{"formula": "HfCp2NCl adsorbed on Hf/N-terminated HfN(100)", "xc": "optB88-vdW//rev-vdW-DF2", "remark": "the same calculation in rev-vdW-DF2 missed its lab check", "formation energy referenced to solid Hf and gas-phase CH₄, HCl, NH₃ and H₂ [eV]": 5.24}